Calculated properties

## MgHfPtZn in #216, Al$_\text{Pt}$ center, Al doping level: 25%
vdW-DF-C09 results
density of states within about 0.4 eV of the Fermi level: 0.339 states/eV per atom

## Pb2STe in R3m, (11-20) surface, 6.4 Å film
r²SCAN results
computed band gap: 1.36 eV

## La$_{4}$SbP$_{2}$Se in #10
LDA results
density of states within about 0.4 eV of the Fermi level: 0.294 states/eV per atom

## Ni$_{2}$SnO$_{4}$ in #227
PBEsol+U results
net moment: 0.57 μB/atom

## Y$_{4}$RhNi(001) surface in #15, 7.6 Å thick
SOGGA results
density of states within about 0.2 eV of the Fermi level: 1.137 states/eV per atom

## Pd$_{3}$Cu$_{2}$In in #12, Sn$_\text{In}$ center, substitution level 1/6
r²SCAN results
lattice constant a: 4.159 Å
lattice constant b: 12.46 Å
lattice constant c: 6.744 Å
mean distance from the doped site to its 14 nearest neighbours: 2.905 Å
change in volume per atom: 0.056 %

## Cd$_{3}$HgZn$_{2}$Te$_{6}$ in #1, V$_\text{Te}$ (q = 0) center (site 2 of 6), 36-atom cell, μ$_{i}$ = μ$_{i}$(pure element)
HSE06 results
defect formation energy: 2.11 eV

## Ga$_{2}$GeS in #122
r²SCAN results
hole mass (harmonic mean over directions): 0.254 m_e